First-principles data

- CoErGe2 (Cmcm): r2SCAN meta-GGA average interband contribution to Im(ε) in the 800–2500 nm range 23
- Ti3Pt4Bi2Sb2 (I-42m): r2SCAN+SOC r2SCAN-calculated gap including spin-orbit effects 0.66 eV